BEEF-vdW gives monoclinic MgCd2ZnTe4 (Cm) a computed energy gap of 0.93 eV.